First-principles data

1. alpha-quartz SiO2, O self-interstitial adjacent to a Zr-on-Si substitution (O_i–Zr_Si), net magnetization 1 μB (q = +1), 0 μB (q = 0): DD-r2SCAN (remark: it has rearranged away from the named sites; one vibration describes it poorly; such values missed their lab check) Huang–Rhys factor on the q = +1 potential energy surface, starting from the q = 0 structure 74, effective phonon energy at charge +1, +1/0 configuration coordinate 25 meV, Huang–Rhys factor on the q = 0 potential energy surface, starting from the q = +1 structure 110, effective phonon energy at charge 0, +1/0 configuration coordinate 27 meV, PL band width W(0 K) for electron capture by the +1 state 0.51 eV, FWHM at 0 K of the luminescence from hole capture by a centre of charge 0 0.55 eV